Simulation summary

GGA-PBEsol gives neutral v_Ru (next to 6 Ru, 6 Sc and 2 Ti) in Sc5TiRu6 (Cmmm) (36-atom supercell, referenced to the pure elements) a formation energy E_f of 1.47 eV.
DFT-LDA gives Co_Cr in MgMnCr4Se8 (I-4m2) (1 of 8 replaced) (remark: doubtful) a net spin magnetization integrated over the cell of 25 Bohr magnetons and a maximum local spin moment of 4.533 Bohr magnetons.
GGA-PBEsol gives a (1 0 0)-oriented surface of ordered Sc0.5Al0.5N (P4/nmm) (12.3 Å slab) an ionization potential of 3.94 eV.
r²SCAN predicts that Pt3Au (Pm-3m) has a density ρ of 20.50 g/cc, a mean nearest-neighbor separation of 2.819 Å, a unit-cell parameter a of 3.986 Å, an average bond length from Pt to its 12 closest atoms of 2.819 Å and an average bond length from Au to its 12 closest atoms of 2.819 Å.
r²SCAN predicts that Ga substituting for Ge in Co6BGe2 (P-62m) (1 in 6) has a substitution energy E_sub of -0.20 eV.
GGA-PBEsol gives CaAgTl2Al (F222) a volume per atom of 24.1 A^3/atom.
HSE gives Sc2Hf2BiAs (Imma) (remark: doubtful: it includes the strain energy of another functional's geometry) an energy relative to the composition-weighted average of ScHfBi and ScHfAs in their P4/nmm forms of 48.71 meV/atom.
r²SCAN predicts that a (1 0 0)-oriented surface of Rb2AsOF5 (I4mm) (8.9 Å slab) has an electron affinity of 2.38 eV.
r²SCAN+D3(BJ) predicts that neutral v_Hf (site 5 of 5) in TiHf5NbC7 (Cm) (42-atom host supercell) has a mean density of states in a window of roughly ±0.4 eV centred on E_F of 0.323 states/eV per atom.
HSE gives La2NiGa6 (Fm-3m) a mean density of states in a window of roughly ±0.2 eV centred on E_F of 0.238 states/eV per atom.
HSE gives a (1 1 0)-oriented surface of Cs2AgGaCl6 (Fm-3m) (14.3 Å slab) a mean nearest-neighbor separation of 2.645 Å, a slab thickness d between the centres of the outermost atoms of 14.28 Å and a shortest interatomic contact of 2.236 Å.
HSE predicts that neutral v_Se (6-fold site) in Sn3Se4 (R-3m) (supercell of 28 atoms, under selenium-rich conditions) (remark: doubtful: it includes the strain energy of another functional's geometry) has a formation energy E_f of 1.01 eV.